DFT results

trigonal Pt3ZrS8 in P-3m1 / rVV10 / heat of formation -0.70 eV/atom
hexagonal AlInY4 in P-6m2 / PET-OMat-S (machine-learned potential) / heat of formation -0.35 eV/atom
cubic In2SrBaO6 in Fm-3m / SOGGA / heat of formation -1.78 eV/atom
orthorhombic SnSi3 in Pmmn / PET-OMat-S (machine-learned potential) / heat of formation 0.10 eV/atom
monoclinic Ga3InAs2SbP in Pm / LDA / heat of formation -0.22 eV/atom
TiN in P-6m2 / HSE06 (remark: doubtful: it includes the strain energy of another functional's geometry) / heat of formation -1.57 eV/atom; vs experiment: TiN (NaCl type, Fm-3m): formation enthalpy = -336.6 kJ/mol
rhombohedral Hg4CdSeTe4 in R3m / optB88-vdW / heat of formation -0.23 eV/atom
hexagonal InHf4C2Se in P-6m2 / r2SCAN+rVV10 / heat of formation -1.12 eV/atom
tetragonal GaCuMo4 in I422 / PBEsol+SOC (remark: doubtful: it includes the strain energy of another functional's geometry) / heat of formation 0.15 eV/atom
trigonal Ni3IrRu5 in P31m / LDA (remark: doubtful: it includes the strain energy of another functional's geometry) / heat of formation 0.14 eV/atom
monoclinic Pd2Rb4Se3S in Cm / HSE06 / heat of formation -1.03 eV/atom
trigonal Al3InN3As in P3m1 / WC (remark: doubtful: it includes the strain energy of another functional's geometry) / heat of formation -0.57 eV/atom